compound; space group; case; method; remark; result
ordered Mg0.25Zn0.75Se; P-43m, No. 215; substitutional Sn on the Se site, an ordered alloy; r2SCAN with HSE06 band edges; such peaks were too low in GaN; PL band maximum ħω_max for radiative capture of a CBM electron in charge state +1 0.57 eV
ordered Hf0.5Zr0.5O2; P-1, No. 2; substitutional Li on the Zr site, an ordered alloy; r2SCAN with HSE06 band edges + a polaron self-interaction correction; "an unsure finite-size correction; a charge may not be stable; such peaks were too low in GaN"; PL band maximum ħω_max for radiative capture of a CBM electron in charge state -2 2.52 eV
ferroelectric lithium tantalate; -; substitutional Au on the Ta site; r2SCAN with HSE06 band edges; "a charge may not be stable; such peaks were too low in GaN"; peak photon energy emitted if hole capture by the -1 charge state is radiative 1.66 eV
ZrSiO4; I41/amd; Ca on Zr's site; r2SCAN with HSE06 band edges + a polaron self-interaction correction; "a charge may not be stable; such peaks were too low in GaN"; PL band maximum ħω_max for radiative capture of a CBM electron in charge state -1 3.98 eV
ordered In0.25Al0.75As; P-43m, No. 215; interstitial Fe atom, an ordered alloy; r2SCAN with HSE06 band edges; "a lower state may be missing; such peaks were too low in GaN"; peak photon energy emitted if hole capture by the 0 charge state is radiative 1.14 eV
ordered AlSb0.75As0.25; P-43m, No. 215; interstitial Si atom, an ordered alloy; r2SCAN+rVV10 with HSE06 band edges; "a lower state may be missing; such peaks were too low in GaN"; peak photon energy emitted if hole capture by the 0 charge state is radiative 0.56 eV
alpha-quartz germania; P3121, No. 152; interstitial Ag atom; r2SCAN with HSE06 band edges; "a lower state may be missing; an unsure finite-size correction; such peaks were too low in GaN"; PL band maximum ħω_max for radiative capture of a CBM electron in charge state +2 3.35 eV
C-type scandia; -; interstitial W atom; r2SCAN with HSE06 band edges; "a lower state may be missing; an unsure finite-size correction; a charge may not be stable; such peaks were too low in GaN"; PL band maximum ħω_max for radiative capture of a CBM electron in charge state +3 2.22 eV